Compound; Case; Functional; Remark; Total EI cross section (8 eV) [Å²]; Total EI cross section (10 eV) [Å²]; Total EI cross section (12 eV) [Å²]; Total EI cross section (15 eV) [Å²]; Total EI cross section (20 eV) [Å²]; Total EI cross section (30 eV) [Å²]
gaseous GaMe2; name: dimethylgallium; binary-encounter-Bethe (BEB) theory on Hartree-Fock orbitals with an ωB97M-V threshold; not checked against measurements; 0.191; 0.567; 1.07; 1.89; 4.12; 6.94
gaseous GaMe(NEt2); name: (diethylamido)(methyl)gallium; binary-encounter-Bethe (BEB) theory on Hartree-Fock orbitals with an ωB97M-V threshold; not checked against measurements; 0.160; 0.630; 1.29; 2.82; 6.94; 12.9